Simulation summary

MoSeS (P-3m1), +1.2% biaxial strain in the (0001) plane
functional: PET-MAD-S 1.6+D3(BJ) (machine-learned potential)
strain energy Es: 3.681 meV/atom
direction-averaged in-plane stress σip (positive for tension): 2.474 GPa

MnCd2ZnO4 (P3m1)
functional: GGA-PBE
calculated electronic band gap: 0.00 eV

NaCu2VF7 (C2/m)
functional: PBE+U
cell volume per atom: 13.5 A^3/atom

SnGe2C3 (Cc), P1 order
functional: HSE06@PBE
calculated electronic band gap: 2.21 eV

ReSSe (P-6m2)
functional: r2SCAN+rVV10
remark: doubtful: it includes the strain energy of another functional's geometry
ΔEf: -0.23 eV atom⁻¹

In3Ga2AlN6 (P3m1), +1.5% uniaxial strain along [11-20]
functional: GGA-PBEsol
remark: doubtful: the gap is so narrow that the bands may be crossed or inverted
calculated smallest direct gap: 0.133 eV

Hg2FI (I4mm)
functional: rev-vdW-DF2
calculated smallest direct gap: 2.361 eV

Fe3CoNi8 (Pmmm), -3.6% biaxial strain in the (001) plane
functional: MACE-MPA-0 (machine-learned potential)
strain energy Es: 30.38 meV/atom
direction-averaged in-plane stress σip (positive for tension): -13.22 GPa

2H-WTe2, -0.75% uniaxial strain along [1-100]
functional: GW (G0W0 from LDA)
calculated smallest direct gap: 1.334 eV

FeCo2Pd (P4mm)
functional: SevenNet-0 (machine-learned potential)
C44: 94.94 GPa
νH: 0.213
isotropic aggregate VP: 4.042 km/s
aggregate shear-wave velocity VS: 2.442 km/s
Debye temperature ΘD from the average sound velocity: 347.8 K

TiTaO4 (I41md)
functional: r²SCAN
D_calc: 7.121 g/cm³
mean NN distance: 1.975 angstrom
unit-cell parameter a: 6.675 angstrom
unit-cell parameter c: 6.131 angstrom
average distance from the Ti site to its 6 nearest neighbors: 2.051 angstrom

Hf4CrN5 (I4/m), -3% biaxial strain in the (001) plane
functional: MACE-MPA-0 (machine-learned potential)
strain energy Es: 33.80 meV/atom
direction-averaged in-plane stress σip (positive for tension): -18.17 GPa